DFT results

compound; space group; system; theory; remark; result; measured
C14H12N2Se4; P-1; pressurized to 2 GPa; PBEsol+D3(BJ); -; calculated lowest direct bandgap 0.491 eV; -
AlIn4As2Sb3; Imm2; -; PET-MAD-S 1.6 (machine-learned potential); -; average volume per atom 31 Å³ per atom; -
intermetallic Rh4NiAuZn6; I4/mmm; -; MACE-MPA-0 (machine-learned potential); without LO-TO splitting; maximum zone-center phonon frequency (no LO-TO splitting) 220 cm^-1; -
strontium hafnium titanium oxide (Sr4Hf3TiO11); Pm; -; HSE; -; average volume per atom 14 Å³ per atom; -
lanthanum chromium carbide (LaCrC2); Amm2; pressurized to 2 GPa; OFR2; -; magnetic moment 0.4 μB per atom; -
NaBrI6; R-3m; -; GGA-PBEsol; -; "C13 12.92 GPa; C33 17.38 GPa; C44 13.01 GPa; Poisson's ratio (Voigt–Reuss–Hill average) 0.325; longitudinal wave speed cL in a polycrystal 2.299 km/s; transverse elastic wave velocity in the polycrystal 1.170 km/s"; -
Te; Pm-3m; pressurized to 1.5 GPa; HSE12s; -; calculated Eg 0.0 eV; Te (hexagonal, P3121) at ambient pressure: band gap = 0.33 eV
intermetallic Nb5Ir; Cmmm; -; MS2; -; D(E) averaged from about 0.2 eV below to about 0.2 eV above EF 0.583 states/eV per atom; -
Nb6C5As; P-31m; -; r²SCAN; -; D(E) averaged from about 0.4 eV below to about 0.4 eV above EF 0.472 states/eV per atom; -
MgCa2O2I2; C2/m; -; PBEsol+D3(BJ); -; average volume per atom 21 Å³ per atom; -
CCl3F3Sn; C2/m; -; B3PW91; -; calculated lowest direct bandgap 5.769 eV; -
CsGeO6Br; P312; in the CsGeO6I lattice; LC-ωPBE; -; calculated Eg 8.5 eV; -